Calculated properties

| formula | symmetry | system | functional | remark | E<sub>form</sub> [eV] |
|---|---|---|---|---|---|
| Ga<sub>8</sub>Se<sub>3</sub>S<sub>5</sub> | P3m1, no. 156 | neutral Va<sub>S</sub> (site 2 of 5), 48-atom host supercell, chemical potentials taken from the elemental phases | LDA | doubtful: it includes the strain energy of another functional's geometry | 3.44 |
| CrTiCN | P-1, no. 2 | neutral C<sub>N</sub>, 32-atom host supercell, chemical potentials taken from the elemental phases | r2SCAN-L | doubtful: it includes the strain energy of another functional's geometry | 2.54 |
| La<sub>3</sub>Pd<sub>8</sub>Cu | Cm, no. 8 | neutral Va<sub>Pd</sub> (site 1 of 4), 36-atom host supercell, chemical potentials taken from the elemental phases | PBEsol | - | 1.47 |
| InAl<sub>7</sub>N<sub>8</sub> | Cm, no. 8 | neutral In<sub>i</sub>, 32-atom host supercell, chemical potentials taken from the elemental phases | r2SCAN+D3(BJ)-ATM | - | 11.89 |
| Hf<sub>3</sub>Ti<sub>2</sub>VN<sub>6</sub> | P3m1, no. 156 | neutral Va<sub>N</sub> (site 4 of 6), 48-atom host supercell, chemical potentials taken from the elemental phases | MACE-MPA-0 (machine-learned potential) | - | 2.85 |
| Y<sub>3</sub>VPd<sub>12</sub> | P4/mmm, no. 123 | neutral B<sub>i</sub>, 32-atom host supercell, chemical potentials taken from the elemental phases | r2SCAN | - | -1.42 |
| Mg<sub>2</sub>Cd<sub>4</sub>S<sub>3</sub>Se<sub>3</sub> | P3m1, no. 156 | neutral Va<sub>Cd</sub> (next to 4 Se), 48-atom host supercell, chemical potentials taken from the elemental phases | optB86b-vdW | doubtful: it includes the strain energy of another functional's geometry | 3.36 |
| ZrCuAl<sub>2</sub> | P4/mmm, no. 123 | neutral Va<sub>Cu</sub>, 32-atom host supercell, chemical potentials taken from the elemental phases | r2SCAN | - | 1.71 |
| Ta<sub>2</sub>W<sub>3</sub>C<sub>5</sub> | Amm2, no. 38 | neutral Va<sub>C</sub> (site 3 of 3), 30-atom host supercell, chemical potentials taken from the elemental phases | r2SCAN+D3(BJ) | doubtful: it includes the strain energy of another functional's geometry | 1.68 |
| Cd<sub>3</sub>Zn<sub>3</sub>S<sub>4</sub>Se<sub>2</sub> | P1, no. 1 | neutral Va<sub>Cd</sub> (next to 2 S and 2 Se), 36-atom host supercell, chemical potentials taken from the elemental phases | PET-OMat-S (machine-learned potential) | - | 3.23 |
| Co<sub>2</sub>NiCuAl<sub>4</sub> | Amm2, no. 38 | neutral Cu<sub>Ni</sub>, 32-atom host supercell, chemical potentials taken from the elemental phases | HSE06 | doubtful: it includes the strain energy of another functional's geometry | 1.08 |
| MgCd<sub>3</sub>STe<sub>3</sub> | R3m, no. 160 | neutral Va<sub>Cd</sub> (next to 1 S and 3 Te), 32-atom host supercell, chemical potentials taken from the elemental phases | r2SCAN+D3(BJ) | - | 3.07 |
| Sr<sub>2</sub>RuAlO<sub>6</sub> | Fm-3m, no. 225 | neutral Va<sub>Al</sub>, 40-atom host supercell, chemical potentials taken from the elemental phases | N12 | not the ground state; doubtful: it includes the strain energy of another functional's geometry | 8.78 |
| HfVCo<sub>4</sub> | F-43m, no. 216 | neutral Va<sub>Co</sub>, 24-atom host supercell, chemical potentials taken from the elemental phases | SevenNet-0 (machine-learned potential) | - | 1.23 |
| LaPtGaN | P4/nmm | neutral Pt vacancy, 32-atom cell, from the pure elements | PET-MAD-S 1.6 (machine-learned potential) | - | 2.10 |
| UNi<sub>2</sub>P<sub>2</sub> | I4/mmm, no. 139 | neutral Va<sub>Ni</sub>, 25-atom host supercell, chemical potentials taken from the elemental phases | r2SCAN | doubtful | 0.52 |
| La<sub>2</sub>Sc<sub>2</sub>Ge<sub>2</sub>N | I4/mmm, no. 139 | neutral La<sub>Sc</sub>, 35-atom host supercell, chemical potentials taken from the elemental phases | PET-OMat-S (machine-learned potential) | - | 1.75 |
| Cu<sub>3</sub>AsS<sub>4</sub> | P-43m, no. 215 | neutral Va<sub>Cu</sub>, 32-atom host supercell, chemical potentials taken from the elemental phases | PBEsol | - | 0.89 |
| Ge<sub>7</sub>Si<sub>5</sub> | Pm, no. 6 | neutral Va<sub>Ge</sub> (site 6 of 7), 24-atom simulation cell, Si-rich chemical potentials | LDA | doubtful: it includes the strain energy of another functional's geometry | 3.57 |
| Sc<sub>2</sub>Bi<sub>2</sub>Sb<sub>2</sub>Te<sub>9</sub> | - | neutral Sb<sub>Sc</sub> (site 1 of 2) in a sheet, 30-atom host supercell, chemical potentials taken from the elemental phases | r2SCAN+rVV10+SOC | doubtful: it includes the strain energy of another functional's geometry | 3.32 |
| Au<sub>12</sub>Ag<sub>3</sub>Zn | P4/mmm, no. 123 | neutral Va<sub>Ag</sub> (site 1 of 2), 32-atom host supercell, chemical potentials taken from the elemental phases | r2SCAN | - | 0.64 |
| Ba<sub>2</sub>AuIn<sub>4</sub>Ge<sub>3</sub> | P-4m2, no. 115 | neutral In<sub>Ba</sub>, 30-atom host supercell, chemical potentials taken from the elemental phases | r2SCAN | - | 2.60 |
| BaMg<sub>4</sub>Pd | Pmma, no. 51 | neutral Mg<sub>Pd</sub>, 24-atom host supercell, chemical potentials taken from the elemental phases | PBEsol | - | 2.11 |
| ScHCl | R-3m, no. 166 | neutral Va<sub>H</sub>, 24-atom host supercell, chemical potentials taken from the elemental phases | HSE06+D3(BJ) | doubtful: it includes the strain energy of another functional's geometry | 0.97 |